First-principles data

S atom replacing Mo at the coincident-lattice interface between tetragonal MoSi2(110) and the (001) face of TiN, most energetically favourable site, 1 impurity atom per 1.06 nm², cell matching 6:12, misorientation 1.7°, strain on TiN 2.7%/-3.8%
functional: DFT-r2SCAN
remark: an idealized interface, with no sites tried inside the TiN
shortest S-Si distance from the solute: 2.21 Å
shortest S-Ti distance from the solute: 2.37 Å
shortest S-N distance from the solute: 2.94 Å
Bader charge of the S solute: -1.38 e
Voronoi volume of the S solute: 16.1 Å³